{"compound": "C4 Hf3 Mo1", "space_group": "R-3m", "system": "under biaxial strain of +1.5% in the (0001) plane", "method": "DFT-PBEsol", "volume [Å³/atom]": 11.9}
{"compound": "bismuth oxytelluride", "space_group": "R3m", "system": "under 6 GPa", "method": "rev-vdW-DF2", "volume [Å³/atom]": 19.5}
{"compound": "Mo1 S4 Sn1", "space_group": "P-6m2", "method": "MACE-MPA-0+D3(BJ) (machine-learned potential)", "volume [Å³/atom]": 19.5}
{"compound": "Ag1 Al1 Ni1 Pt1", "space_group": "Pmmm", "method": "DFT (r2SCAN)", "volume [Å³/atom]": 14.0}
{"compound": "Cu3 In1", "space_group": "P-3m1", "method": "vdW-DF", "volume [Å³/atom]": 16.3}
{"compound": "Fe3 Ge8 Mn1", "space_group": "C222", "system": "uniaxial [010] strain of -1%", "method": "PET-OMat-S (machine-learned potential)", "volume [Å³/atom]": 14.5}
{"compound": "C1 Ge2 Si3", "space_group": "Imm2", "method": "SevenNet-l3i5 (machine-learned potential)", "remark": "doubtful: it relaxed to a cell whose proportions differ from the given one's by over 8%", "volume [Å³/atom]": 17.4}
{"compound": "AlGa2PAs2", "space_group": "Imm2", "method": "DFT (r2SCAN)", "volume [Å³/atom]": 21.9}
{"compound": "Fe1 O6 Ru1 Sb2", "space_group": "R3", "method": "DFT-PBEsol", "volume [Å³/atom]": 12.1}
{"compound": "Pt2PdNiSi4", "space_group": "Pm", "system": "+1.2% biaxial strain in the (100) plane", "method": "MACE-MPA-0 (machine-learned potential)", "volume [Å³/atom]": 14.6}
{"compound": "FePO3", "space_group": "R3m", "system": "-1.5% biaxial strain in the (0001) plane", "method": "DFT-PBEsol", "volume [Å³/atom]": 12.4}
{"compound": "Ge5 Si1", "space_group": "Imm2", "system": "under biaxial strain of -0.75% in the (001) plane", "method": "PET-OMAD-S (machine-learned potential)", "volume [Å³/atom]": 22.0}
{"compound": "Mg4 N4 Zr1", "space_group": "P-43m", "method": "optB88-vdW", "volume [Å³/atom]": 13.7}
{"compound": "Hg2 Mg3 S4 Se1", "space_group": "R3m", "method": "DFT-PBEsol", "volume [Å³/atom]": 24.4}
{"compound": "Er3Co11C4", "space_group": "P6/mmm", "method": "DFT-PBE", "volume [Å³/atom]": 11.4}
{"compound": "In1 N4 Sc2 Y1", "space_group": "I4/mmm", "system": "uniaxial [110] strain of -4.5%", "method": "PET-MAD-S 1.6 (machine-learned potential)", "volume [Å³/atom]": 12.3}